Computed values

[HSE06 on r²SCAN geometries] amorphous indium gallium zinc oxide with an atomic ratio of In:Ga:Zn = 1:4:1, Ga atom (with a share of the trapped electrons; neighbours O at 1.91, 1.93, 1.93 and 2.32 Å; nearest metal Ga at 2.59 Å; 1.78 Å from the defect) at an O vacancy (charge 0; the missing O was bonded to 3 Ga and 1 Zn; nearest metals Ga at 1.4 Å, Ga at 1.8 Å, Ga at 2.4 Å, Zn at 2.5 Å and Ga at 3.7 Å) (remark: such values missed their lab check; a learned potential made the glass; the sign means little, as η is near 1): quadrupole coupling C_Q of ⁷¹Ga = 19.8 MHz, field-gradient asymmetry η = 0.94
[r²SCAN with half a core hole] amorphous indium gallium zinc oxide with an atomic ratio of In:Ga:Zn = 1:2:1, O atom (neighbours Ga at 1.85 Å (which has 4 O), Ga at 1.86 Å (4 O), In at 2.16 Å (6 O)), quenched, defect-free, sample ID 7, 1 eV broadening applied, energy calibrant: measured ZnO peak (remark: such values missed their lab check; a learned potential made the glass): onset of the O K-edge absorption (where the cross-section reaches 0.25 Mb) = 532.75 eV, centroid of the O K-edge absorption (over 528 to 548 eV) = 538.81 eV, peak energy of the O K-edge absorption (the only peak) = 538.6 eV
[ωB97M(2) with measured sublimation enthalpies] reaction WOCl4(g) + 3/2 chd(g) → W(s) + 4/3 C6H6(g) + CO(g) + 4 HCl(g), chd: 1,3-cyclohexadiene (remark: the same calculation in ωB97M-V missed its lab check): reaction enthalpy at 298 K = 1.82 eV
[HSE06 on r²SCAN geometries] Ga-Zn-O in the amorphous phase (Ga:Zn at. ratio 1:1), Ga atom (bonded to 5 O; 3.98 Å from the defect) at an O vacancy (charge 0; the missing O was bonded to 1 Ga and 3 Zn; nearest metals Zn at 1.5 Å, Zn at 1.6 Å, Zn at 1.9 Å, Ga at 1.9 Å and Zn at 3.7 Å) (remark: such values missed their lab check; a learned potential made the glass): quadrupole coupling C_Q of ⁷¹Ga = 19.1 MHz
[r²SCAN on HSE06 geometries] 2H-AlN, B dopant on an Al site complexed with a B dopant on an Al site (B_Al–B_Al), charge -1, spin 1/2, about C1 symmetry, nucleus: B with 3 N at 1.58 to 1.59 Å, part of the defect and with the most spin (remark: this charge is never the stable one; in a test radical the isotropic part was over 25% off the all-electron value): isotropic ¹¹B hyperfine coupling a = 128 MHz, axial ¹¹B hyperfine coupling b (A∥ = a + 2b) = 33.8 MHz
[PBEsol] SiO2 (amorphous, surface OH: 4.1 nm⁻²), band of the twist of CH2 bonded to C and N (mixed with the wag of CH2 bonded to C and N; one mode per cell) at the reacting site after the step (O)2Hf(NEtMe)2* + H2O → (O)2Hf(NEtMe)(OH)* + HNEtMe (earlier: Hf(NEtMe)4 binds at O-H and loses NEtMe as HNEtMe, then the grafted group loses NEtMe as HNEtMe to another O-H), 1.5 nm² per periodic cell (remark: not checked against measurements; one small patch, and a learned potential made the glass; the product may have lower forms): infrared intensity (per cell, field normal to the surface) = 2.5 km/mol
[r²SCAN + one-dimensional multiphonon theory with HSE06 coupling] rutile TiO2, Re dopant on a Ti site (Re_Ti), net spin moment: 2 μB for charge +1, 3 μB for charge 0, metastable defect configuration for charge +1 (remark: depends on the cell's size; the host also self-traps holes; from an extrapolated curve; such values missed their lab check badly, and real capture can be far faster): direct multiphonon capture cross-section at 300 K (hole capture at charge 0) = 7e-20 cm²
[r²SCAN+rVV10] ferroelectric o-phase (Pca21) Hf0.5Zr0.5O2 (001) layer between two grounded O-terminated RuO2 (100) contacts, 8 cation planes thick, ordered alloy, rutile RuO2 strained to fit the film, abrupt single-domain model, polarization counted from cubic fluorite, with 1/2 O removed and 1/2 N added for each outermost cation at its top interface, polarized away from the top interface, planes counted from the interface that the polarization points away from (remark: not checked against measurements; an electrode reconstructed): density of states at the Fermi level in cation plane 1 = 0.039 per eV per cation, density of states at the Fermi level in cation plane 2 = 0.0019 per eV per cation, density of states at the Fermi level in cation plane 3 = 0.00015 per eV per cation, density of states at the Fermi level in cation plane 4 = 1.1e-05 per eV per cation, density of states at the Fermi level in cation plane 5 = 1.1e-05 per eV per cation, density of states at the Fermi level in cation plane 6 = 0.00014 per eV per cation